Calculated properties

Ga_Si near the SiO2/Al0.25Ga0.75N polar-face interfaces, SiO2/Al0.25Ga0.75N interface #2 (N-polar, (000-1)), 5.8 Å on the amorphous SiO2 side, bonded to 4 O by DFT-HSE06 (remark: one site in one model; includes a wider rearrangement of the stack; involves a charge at which the stack's own anions bond to each other; not converged with the cell's size; this method missed its lab check; includes rebonding) -> vertical charge transition level above the Al0.25Ga0.75N VBM (charge +2 → +1) 2.58 eV, E_rel (q: +2 → +1, after the vertical transition) 1.99 eV, configuration coordinate displacement ΔQ for the +2/+1 transition 18.0 amu^½ Å
Ga vacancy near the interface of Si3N4 on the polar faces of Al0.25Ga0.75N, IF 1, metal-face (0001) Al0.25Ga0.75N against Si3N4, depth 5.8 Å in Al0.25Ga0.75N, NN: 4 N by DFT-HSE06 (remark: one site in one model; the defect moves or rebonds away from this site; this method missed its lab check) -> vertical charge transition level above the Al0.25Ga0.75N VBM (charge +4 → +3) 0.94 eV, E_rel (q: +4 → +3, after the vertical transition) 0.72 eV, configuration coordinate displacement ΔQ for the +4/+3 transition 1.9 amu^½ Å
interstitial H near the interface of Al2O3 on Al0.25Ga0.75N(0001), 5.0 Å into the Al0.25Ga0.75N from interface 2, the N face, (000-1), of Al0.25Ga0.75N against Al2O3, bonded to 1 N at charge +1, bonded to 1 Al + 2 Ga at charge -1 by DFT-HSE06 (remark: one site in one model; one charge is only metastable; this method missed its lab check; includes rebonding) -> vertical charge transition level above the Al0.25Ga0.75N VBM (charge 0 → +1) 0.10 eV, E_rel (q: 0 → +1, after the vertical transition) 3.80 eV, configuration coordinate displacement ΔQ for the +1/0 transition 7.2 amu^½ Å